Computed values

- amorphous indium zinc oxide with an atomic In:Zn ratio of 1:3, Zn atom (bonded to 4 O; 3.19 Å from the defect) at an O vacancy holding two H (charge +2; as one H on metal and a hydroxyl; the missing O was bonded to 4 Zn; nearest metals Zn at 1.9 Å, Zn at 1.9 Å, Zn at 2.1 Å, Zn at 3.2 Å and Zn at 3.4 Å): DFT (r2SCAN) (remark: such values missed their lab check; a learned potential made the glass) ⁶⁷Zn quadrupole coupling constant (C_Q) -25.0 MHz, quadrupolar asymmetry 0.65
- amorphous Ga-Zn oxide (Ga:Zn = 1:5), Zn atom (bonded to 4 O at 1.90 to 2.14 Å), defect-free, quenched sample 6: r2SCAN with semicore states (remark: such values missed their lab check; a learned potential made the glass) ⁶⁷Zn quadrupole coupling constant (C_Q) 25.4 MHz
- amorphous indium gallium zinc oxide with an atomic ratio of In:Ga:Zn = 5:1:6, Zn atom (bonded to 4 O; 3.97 Å from the defect) at an O vacancy with one H 3.7 Å away (charge -1; as H on metal; the missing O was bonded to 2 In and 2 Zn; the metals nearest to the vacant site are Zn at 1.8 Å, In at 2.0 Å, Zn at 2.3 Å, In at 2.7 Å and In at 3.4 Å): LAK on r2SCAN geometries (remark: such values missed their lab check; a learned potential made the glass; it may ionize in a larger cell; metals trap two of the electrons, and in HSE06 such forms are almost never as stable as charge +1) ⁶⁷Zn quadrupole coupling constant (C_Q) -22.9 MHz
- amorphous indium zinc oxide with an atomic In:Zn ratio of 1:5, Zn atom (bonded to 4 O; 3.47 Å from the defect) at interstitial H (charge -1; as H on metal; nearest metals Zn at 1.6 Å, Zn at 1.6 Å, Zn at 2.6 Å, Zn at 2.7 Å and Zn at 2.9 Å): DFT (r2SCAN) (remark: such values missed their lab check; a learned potential made the glass; the structure isn't a minimum in HSE06; usually not the lowest form at this charge; includes a lasting rearrangement of the glass) ⁶⁷Zn quadrupole coupling constant (C_Q) 22.8 MHz, quadrupolar asymmetry 0.28
- amorphous indium zinc oxide with an atomic In:Zn ratio of 1:2, Zn atom (bonded to 4 O; 2.65 Å from the defect) at interstitial H (charge -1; as a hydroxyl; nearest metals Zn at 2.7 Å, In at 2.7 Å, Zn at 2.8 Å, Zn at 3.1 Å and Zn at 3.1 Å): DFT (r2SCAN) (remark: such values missed their lab check; a learned potential made the glass; it may ionize in a larger cell; metals trap two of the electrons, and in HSE06 such forms are almost never as stable as charge +1; includes a lasting rearrangement of the glass; the sign means little, as η is near 1) ⁶⁷Zn quadrupole coupling constant (C_Q) 22.4 MHz, quadrupolar asymmetry 0.91
- amorphous gallium zinc oxide with an atomic Ga:Zn ratio of 1:1, Zn atom (bonded to 4 O; 2.37 Å from the defect) at interstitial H (charge +1; as a hydroxyl; nearest metals Zn at 2.3 Å, Ga at 2.3 Å, Zn at 2.4 Å, Ga at 2.6 Å and Ga at 2.6 Å): DFT (r2SCAN) (remark: such values missed their lab check; a learned potential made the glass) ⁶⁷Zn quadrupole coupling constant (C_Q) 27.3 MHz, quadrupolar asymmetry 0.23
- amorphous Ga-Zn oxide (Ga:Zn = 1:2), Zn atom (bonded to 4 O; 3.78 Å from the defect) at an O vacancy holding one H (charge +1; as H on metal; the missing O was bonded to 3 Ga; nearest metals Ga at 1.8 Å, Ga at 1.9 Å, Ga at 2.5 Å, Zn at 3.4 Å and Zn at 3.6 Å): DFT (r2SCAN) (remark: such values missed their lab check; a learned potential made the glass; includes a lasting rearrangement of the glass) ⁶⁷Zn quadrupole coupling constant (C_Q) -19.6 MHz, quadrupolar asymmetry 0.30
- amorphous indium gallium zinc oxide with an atomic ratio of In:Ga:Zn = 2:1:3, Zn atom (bonded to 4 O; 3.03 Å from the defect) at interstitial H (charge -1; as H on metal; nearest metals Zn at 1.7 Å, In at 1.8 Å, Zn at 2.7 Å, Zn at 2.8 Å and Zn at 3.0 Å): DFT (r2SCAN) (remark: such values missed their lab check; a learned potential made the glass; usually not the lowest form at this charge; includes a lasting rearrangement of the glass; the sign means little, as η is near 1) ⁶⁷Zn quadrupole coupling constant (C_Q) 16.9 MHz, quadrupolar asymmetry 0.91
- amorphous indium gallium zinc oxide with an atomic ratio of In:Ga:Zn = 1:1:4, Zn atom (bonded to 4 O at 1.95 to 2.05 Å) (the 2nd highest in coupling of 3 such), quenched structure 5, no defects: r2SCAN with semicore states (remark: such values missed their lab check; a learned potential made the glass; the sign means little, as η is near 1) ⁶⁷Zn quadrupole coupling constant (C_Q) 14.9 MHz
- amorphous indium gallium zinc oxide with an atomic ratio of In:Ga:Zn = 1:3:6, Zn atom (bonded to 4 O; to 5 O without the defect; 3.15 Å from the defect) at interstitial H (charge -1; as a hydroxyl; nearest metals Zn at 2.4 Å, Ga at 2.4 Å, Ga at 2.6 Å, Ga at 2.8 Å and Zn at 3.1 Å): DFT (r2SCAN) (remark: such values missed their lab check; a learned potential made the glass; metals trap two of the electrons, and in HSE06 such forms are almost never as stable as charge +1) ⁶⁷Zn quadrupole coupling constant (C_Q) -18.6 MHz, quadrupolar asymmetry 0.56
- amorphous gallium zinc oxide with an atomic Ga:Zn ratio of 5:1, Zn atom (bonded to 4 O at 1.89 to 2.01 Å) (the higher in coupling of 2 such), quenched structure 5, no defects: r2SCAN with semicore states (remark: such values missed their lab check; a learned potential made the glass) ⁶⁷Zn quadrupole coupling constant (C_Q) -13.0 MHz
- amorphous indium zinc oxide with an atomic In:Zn ratio of 2:1, Zn atom (bonded to 4 O; 2.59 Å from the defect) at interstitial H (charge -1; as a hydroxyl; nearest metals Zn at 2.5 Å, Zn at 2.6 Å, Zn at 2.6 Å, In at 2.7 Å and In at 2.8 Å): HSE06 on r2SCAN geometries (remark: such values missed their lab check; a learned potential made the glass; it may ionize in a larger cell; metals trap two of the electrons, and in HSE06 such forms are almost never as stable as charge +1) ⁶⁷Zn quadrupole coupling constant (C_Q) 34.8 MHz
- amorphous gallium zinc oxide with an atomic Ga:Zn ratio of 2:1, Zn atom (bonded to 4 O at 1.90 to 2.06 Å), quenched structure 3, no defects: LAK on r2SCAN geometries (remark: such values missed their lab check; a learned potential made the glass; the sign means little, as η is near 1) ⁶⁷Zn quadrupole coupling constant (C_Q) 19.5 MHz
- amorphous indium gallium zinc oxide with an atomic ratio of In:Ga:Zn = 1:2:1, Zn atom (bonded to 4 O; 2.70 Å from the defect) at interstitial H (charge -1; as H on metal; nearest metals Ga at 1.6 Å, Ga at 2.7 Å, Zn at 2.7 Å, Zn at 3.0 Å and Zn at 3.3 Å): HSE06 on r2SCAN geometries (remark: such values missed their lab check; a learned potential made the glass; usually not the lowest form at this charge) ⁶⁷Zn quadrupole coupling constant (C_Q) -11.5 MHz
- amorphous indium zinc oxide with an atomic In:Zn ratio of 1:1, Zn atom (bonded to 4 O at 1.87 to 2.11 Å), quenched structure 7, no defects: LAK on r2SCAN geometries (remark: such values missed their lab check; a learned potential made the glass) ⁶⁷Zn quadrupole coupling constant (C_Q) 36.7 MHz
- amorphous In-Ga-Zn oxide (In:Ga:Zn = 2:1:2), Zn atom (bonded to 4 O; 3.27 Å from the defect) at interstitial H (charge -1; as a hydroxyl; nearest metals Zn at 2.6 Å, In at 2.6 Å, In at 2.9 Å, In at 2.9 Å and In at 3.0 Å): LAK on r2SCAN geometries (remark: such values missed their lab check; a learned potential made the glass; it may ionize in a larger cell; metals trap two of the electrons, and in HSE06 such forms are almost never as stable as charge +1) ⁶⁷Zn quadrupole coupling constant (C_Q) -21.9 MHz